Simulation summary

According to r2SCAN+rVV10, Cu2BeGeSe4 [I-4] has an atomic volume of 20 Å3/atom.

At the r2SCAN meta-GGA level, Mn4Co5Ga [P4/mmm] shows a shear modulus of elasticity of 112 GPa and an elastic modulus (E) of 280 GPa.

At the r2SCAN meta-GGA level, CuRuO4 [Cmmm] (remark: with most of the surface rearranged) shows a surface energy weighted by Wulff facet area fractions of 0.685 J/m^2, a surface area fraction of the dominant form on the equilibrium crystal shape of 67 %, a flatness of the equilibrium crystal habit of 1.24, a Wulff shape elongation of 1.09, a Wulff shape sphericity Ψ of 0.89 and a formation energy ΔEf for a 5 nm crystallite of -0.800 eV per atom.

At the band alignment (HSE06, as a correction to r2SCAN) level, a (0001)-oriented surface of SrZrTeO6 [P312] shows a HSE06 conduction band offset relative to InP of 2.58 eV, a HSE06 hole injection barrier from InP of 0.65 eV and a minimum carrier injection barrier from InP at the lowest-energy surface in HSE06 of 0.65 eV.

At the GGA-PBEsol level, a (11-1)-oriented surface of Ti8Si [C2/m] shows a surface formation energy of 2.1 J/m^2.

At the r2SCAN meta-GGA level, Y3SnSe2 [C2/c] shows a volumetric mass density of 5.74 g cm⁻³, a ΔE vs. competing phases of -3 meV per atom, a cohesive energy per atom of 5.13 eV per atom and a total DOS at the Fermi energy of 0.28 per eV per atom.

At the r2SCAN meta-GGA level, K2CuAs [Cmcm] shows an atomic volume of 28 Å3/atom.

According to DD-RSH-CAM with spin-orbit coupling, BiSc3S6 [P21/m] has a theoretical band gap of 2.2 eV.

At the the study of a defect (r2SCAN+rVV10, against HSE06's band edges) level, interstitial Cu in CdGaSbTe [R3m] shows a defect formation energy at mid-gap under the most favorable growth conditions of 0.99 eV and a formation energy of the interstitial with the Fermi level at midgap, referenced to the pure element of 0.99 eV.

At the HSE06+D3 level, InAlAs2 [R3m] shows a theoretical smallest direct gap of 1.58 eV, a volumetric mass density of 4.92 g cm⁻³ and a ΔE vs. competing phases of 26 meV per atom.

At the r2SCAN meta-GGA level, Tb4Ag4Ga2Al6H [P2] (spin-unpolarized) shows a volumetric mass density of 7.15 g cm⁻³ and a total DOS at the Fermi energy of 0.312 per eV per atom.

At the r2SCAN meta-GGA level, CsScP2S7 [C2] (temperature: 300, carriers: electrons, doping: 19) shows an AMSET peak σS² along the most favourable axis divided by σS² along the least favourable axis at equal n-type doping and 300 K of 41.2, a peak n-type ZT at 300 K with an assumed lattice thermal conductivity of 0.18, a CBM deformation potential E_def of 1.0 eV, a high-frequency dielectric constant used as input to AMSET of 4.3 and a static permittivity entered in the AMSET transport calculation of 8.6.